DFT results

With transition-state theory on r²SCAN+rVV10, we obtain for the reaction O-H* + Mo(cht)(CO)3 → O-Mo(CO)3(cht·H)* (Mo(cht)(CO)3 = tricarbonyl(cycloheptatriene)molybdenum) on amorphous SiO2 with 4.1 OH per nm² (1.45 nm² cell, gas at 10 Pa) (remark: this method missed its lab check on sticking probabilities; a lower path may exist; one patch of a glass that a learned potential made; the slab has a lower form) a Arrhenius activation energy of the reaction from the adsorbed state (250 °C) of 1.08 eV, a log10 of the prefactor of the reaction from the adsorbed state in s⁻¹ (250 °C) of 13.8, a log10 of the rate constant of the reaction from the adsorbed state in s⁻¹ (250 °C) of 3.4, a log10 of the reverse rate constant in s⁻¹ (250 °C) of 2.7 and a log10 of the forward rate per site in s⁻¹, ignoring the reverse reaction (250 °C) of -1.6.
Calculations on CF adsorbed on bare RuAl(110) (coverage 1.00 per nm², reacted: split into C (on Al and Ru) and F (on Al and Ru), 1 C-F bond opened) with vdW-DF2 (remark: the same calculation in r2SCAN+rVV10 missed its lab check; other products may be lower) yield a reactive adsorption energy from the gas (negative if exothermic) of -5.54 eV.
With HSE06 on r²SCAN+rVV10 geometries, we obtain for ZrO2:(Sc,F) in the polar Pca2₁ phase, 3.12% cation-site Sc and 1.56% anion-site F (stress-free, one quasi-random Zr31ScO63F cell, uniform polarization reversal with oxygen crossing the cation planes, through Pbcm) (remark: not checked against measurements) a switching barrier of 159.0 meV per formula unit.
With r2SCAN meta-GGA, we obtain for the fcc-Ir(111)/melt-quenched-TaN/fcc-Ir(111) stack with a barrier of about 15 Å (the lowest in energy of 3 small samples, listed from the bottom up, close-packed rows parallel, the two leads twinned) (remark: this method missed its lab check; a learned potential made the glass) a rigid work of separation (at the weakest rigid cut) of 3.83 J/m², a relaxed work of separation (at the weakest rigid cut) of 3.62 J/m², a rigid work of separation (between the lower Ir and the TaN) of 6.81 J/m² and a rigid work of separation (between the TaN and the upper Ir) of 6.55 J/m².
Calculations on the complex of ZrHCl3 with SiH3SiH2Cl formed when ZrCl4 and Si2H6 exchange ligands in the gas phase (singlet) with ωB97X-D3(BJ) yield a Zr-Cl distance (bond that the reaction breaks) of 2.76 Å, a Zr-Cl Mayer bond order (bond that the reaction breaks) of 0.34, a Si-H distance (bond that the reaction breaks) of 2.43 Å, a Si-H Mayer bond order (bond that the reaction breaks) of 0.07, a Zr-H distance (bond that the reaction forms) of 1.87 Å and a Zr-H Mayer bond order (bond that the reaction forms) of 0.79.
With ωB97M-V//r²SCAN+rVV10, we obtain for the reaction AlBr* + 2 F* → Al vacancy + AlF2Br(g) at a top Al atom (originally bonded to 3 F and 3 O) on surface-fluorinated α-Al2O3(0001), 10.2 F nm⁻² (in a rebuilt form of the surface, 1.37 nm² cell) (remark: not checked against measurements; the starting site has a lower form; the surface has many rebuilt forms, and lower ones may exist) a desorption energy of the etch product of 4.55 eV.
With HSE06 hybrid DFT, we obtain for the Ni adatom on free-standing penta-PdSe2 monolayer (remark: such sites, shapes and spins missed their lab check) a net spin moment (charge +1) of 1 μB, a distance from the Ni atom to its nearest neighbour, Se (charge +1) of 2.21 Å, a height of the Ni atom above the sheet's outer atomic plane (charge +1) of 0.30 Å, a Bader charge of the Ni atom (charge +1) of 0.58 e, a net spin moment (charge 0) of 2 μB and a distance from the Ni atom to its nearest neighbour, Se (charge 0) of 2.23 Å.
With PBEsol on HSE06 geometries, we obtain for Mg_Ga in β-gallia (C2/m) (charge 0, spin 1/2, on the Ga site with 6 O at a mean 2.00 Å, about C1 symmetry, nucleus: Ga with 4 O at 1.81 to 1.92 Å, 1.92 Å from the atom with the most spin) a quadrupole coupling eQVzz/h of ⁶⁹Ga of 25.1 MHz and a net spin on the atom (in its Voronoi cell) of -0.003 electrons.
With DD-RSH-CAM, we obtain for As_O in rhombohedral barium titanium oxide (R3m) (remark: a charge may not be stable; this method missed its lab check on levels) a zero phonon line (hole capture at charge -1) of 3.51 eV, a relaxation energy (hole capture at charge -1) of 0.74 eV, a mean phonon energy (hole capture at charge -1) of 66 meV, a lower bound on the Huang Rhys factor (hole capture at charge -1) of 11.2, a classical barrier to nonradiative capture (hole capture at charge -1) of 2.58 eV and an emission peak if radiative (hole capture at charge -1) of 2.77 eV.
Calculations on LuNiAl4 (Cmcm) (r2SCAN structure, axes a < c < b) with DFT (PBEsol) yield a ballistic conductance per area (across the (111) plane) of 0.536 ×10¹⁵ S/m².
With PW6B95-D3(BJ)//ωB97X-D3(BJ), we obtain for the gas-phase silylation WF6 + Si2Cl6 → W(SiCl3)F5 + SiCl3F (remark: not checked against measurements) a reaction enthalpy at 298 K of 22.7 kJ/mol.
With rev-vdW-DF2, we obtain for the reaction SiH2Cl2(a) → SiHCl2(a) + H(a) on RhSi(011) in the MnP structure with Si termination (axes b < a < c) (remark: not checked against measurements) a reaction energy (each species adsorbed separately) of -1.27 eV.
With r²SCAN+rVV10, we obtain for a 3-atom Mo cluster on monolayer 1T-HfS2 (lowest flat-lying form) a shortest Mo-Mo distance within the cluster of 2.40 Å, a shortest distance to a surface S atom of 2.41 Å, a net Bader charge on the cluster of 1.57 e, a net Hirshfeld spin moment on the cluster of 0.0 μB and an adhesion energy against the free cluster frozen in this shape (positive if bound) of 5.66 eV.
Calculations on an N DB with two Si back bonds and one Ga back bond near the Si3N4/GaN interfaces on the polar faces (1.1 Å into the amorphous Si3N4 from interface 1, the Ga face, (0001), of GaN against Si3N4, total charge 0, reaction: N• + H2 → N-H + H) with HISS (remark: one path at one site in one model; the released atom ends up bonded, not free; an end point may not be fully relaxed; not checked against measurements) yield an energy of the initial state relative to the neutral dangling bond alone and H2 in the gas of 1.84 eV and a reaction energy from separated reactants to separated products of 0.20 eV.
With harmonic transition-state theory on rev-vdW-DF2, we obtain for CH3CH2CH2CH3* → CH3CH2CH2CH2* + H* on Al/Sc-terminated Al3Sc(111) (remark: this method missed its lab check on barriers) a log10 of the forward rate constant in s⁻¹ (200 °C) of 0.4, a log10 of the forward rate constant in s⁻¹ (300 °C) of 2.5, a log10 of the forward rate constant in s⁻¹ (400 °C) of 3.9, a log10 of the backward rate constant in s⁻¹ (300 °C, per site at unit coverages) of 3.2 and a log10 of the reaction probability per collision from the gas (300 °C) of -9.7.
With transition-state theory with Eckart tunneling on ωB97M-V//ωB97X-D3(BJ), we obtain for the gas-phase ligand exchange WH2Cp2 + Al(CH3)3 → WH2(CH3)Cp + Al(CH3)2Cp (remark: not checked against measurements; part of the path wasn't followed, so the barrier may be higher) a log10 of the rate constant in cm³ molecule⁻¹ s⁻¹ (100 °C, high-pressure limit) of -38.4, a log10 of the rate constant in cm³ molecule⁻¹ s⁻¹ (200 °C, high-pressure limit) of -32.7, a log10 of the rate constant in cm³ molecule⁻¹ s⁻¹ (300 °C, high-pressure limit) of -29.8 and a log10 of the rate constant in cm³ molecule⁻¹ s⁻¹ (400 °C, high-pressure limit) of -27.7.
With ωB97M-V//ωB97X-D3(BJ), we obtain for H-atom loss on electron ionization of gaseous InH2(OH) (products: InH(OH)⁺ + H + 2 e⁻) (remark: not checked against measurements) a thermochemical threshold energy at 0 K of 10.05 eV.
With ωB97M-V/SMD//B3LYP-D4, we obtain for the second transition state in the aqueous cleavage of the Si-C bond of SiF3-CH3 (a cluster model of a low-k organosilicate) by acid hydrolysis with H3O⁺ (2 further explicit waters, etchant at 1 mol/L, associative path; at this point: Si-O forms, Si-C breaks and 2 H transfers) a Si-C Wiberg bond order (bond to the leaving group) of 0.48, an intrinsic atomic orbital charge on the central Si of 2.00 e and an intrinsic atomic orbital charge on the leaving C of -0.90 e.
Calculations on CHC on Mo(321) (1.11 nm² cell) with optB88-vdW//rev-vdW-DF2 yield a mean formation energy per adsorbate (0.9 per nm², against CH4(g) and H2(g)) of 1.23 eV, a mean formation energy per adsorbate (2.7 per nm², against CH4(g) and H2(g)) of 1.08 eV, a mean formation energy per adsorbate (3.6 per nm², against CH4(g) and H2(g)) of 1.13 eV, a mean formation energy per adsorbate (4.5 per nm², against CH4(g) and H2(g)) of 1.13 eV, a mean formation energy per adsorbate (5.4 per nm², against CH4(g) and H2(g)) of 1.17 eV and a mean formation energy per adsorbate (7.2 per nm², against CH4(g) and H2(g)) of 1.57 eV.
Calculations on B_O in hexagonal lanthanum(III) oxide (on the 1a site with 6 La + 6 O neighbours at a mean 2.94 Å, in the growth that favours it most, with chemical potentials relative to the elements of -0.77 eV for B and -6.12 eV for O) with r²SCAN with HSE06 band edges (remark: an unsure finite-size correction; not checked against measurements) yield a formation energy with Fermi level at valence band top (charge +5) of -14.18 eV and a formation energy with Fermi level in mid gap of -0.97 eV.
Calculations on the reaction In* + CH3SH(g) → In(SCH3)* + H* (on O) at a top In atom (originally bonded to 5 O) on clean In2O3(111) surface of the bixbyite phase (1.78 nm² cell) with RPBE//r²SCAN+rVV10 (remark: not checked against measurements; a state may be metastable) yield a reaction energy of the ligand's uptake of -0.20 eV.
With rev-vdW-DF2, we obtain for C2H2* + O* → CHC* + OH* on Cu(111) (remark: not checked against measurements) a reaction energy (each species adsorbed separately) of 0.07 eV.
With RPBE ΔSCF on r²SCAN+rVV10 geometries, we obtain for a Si atom (bonded to 2 N and 2 C) of intact adsorbed SiMe2(NMe2)2 on CoSi2(111) (bare, Si-Co-Si termination) (coverage 0.91 per nm²) (remark: its lab check passed, but had no case like this; the hole is probably overscreened in this small cell) a core-level Si 2p3/2 binding energy (from the Fermi level, calibrated to one measured line) of 102.36 eV and a core-level Si 2p3/2 binding-energy shift (relative to the substrate's own line) of 2.86 eV.
With RPBE ΔSCF on r²SCAN+rVV10 geometries, we obtain for an F atom (bonded to Mo, and to Ti of the surface; accepting an H bond from O; one of 3 alike) of intact adsorbed MoF6 on TiN(111), with a full layer of O in the places of the next N, and H on one O in three (coverage 1.08 per nm²) (remark: not checked against measurements; an idealized termination; may be in another magnetic state; a bond of the surface opens) a core-level F 1s binding-energy shift (relative to F bonded to Mo in gaseous MoF6, after adding the adsorbate-free surface's work function) of -4.99 eV.